{"compound": "Ca₂RhPt₃Ge₄", "space_group": "P4̄m2", "method": "r²SCAN", "states at Fermi level with spin-orbit coupling [per eV per atom]": 0.35}
{"compound": "Zn₃(VO)₂(PO₄)₄", "space_group": "Fmm2", "method": "HSE", "calculated least direct gap [eV]": 3.15, "calculated band gap with spin-orbit coupling [eV]": 3.10}